Computed values

[PBE] Pd6GeSi2 (P-6), -2.25% uniaxial strain along [0001], other dimensions held: DOS near EF (about ±0.2 eV) = 0.214 states/eV per atom, E_strained − E_unstrained = 4.420 meV/atom, longitudinal stress in uniaxial tension (+) or compression (−) = -4.228 GPa
[SCAN] Ga2NAs (#156), +0.5% biaxial strain parallel to (10-10): DOS near EF (about ±0.2 eV) = 0.135 states/eV per atom
[PBE] perovskite-type Rh3GdB, -3.6% [001] uniaxial strain: DOS near EF (about ±0.2 eV) = 0.673 states/eV per atom, DOS spin polarization near EF = 0.98 %, largest single-site spin moment (m_max) = 7.039 μB
[r2SCAN] ScMg4Ca (#216), constrained to the CaMg4Y lattice: DOS near EF (about ±0.2 eV) = 0.755 states/eV per atom
[LDA] MoCrTa2P4 (#156): DOS near EF (about ±0.2 eV) = 0.542 states/eV per atom
[LDA] NiO, 2D sheet: DOS near EF (about ±0.2 eV) = 0.979 states/eV per atom, DOS spin polarization near EF = -31.46 %, largest single-site spin moment (m_max) = 0.715 μB
[PBE] In4Cu (#139): DOS near EF (about ±0.2 eV) = 0.405 states/eV per atom
[PBEsol] SnZrSe4, 2D sheet, constrained to the ZrTiSe4 lattice: DOS near EF (about ±0.2 eV) = 0.202 states/eV per atom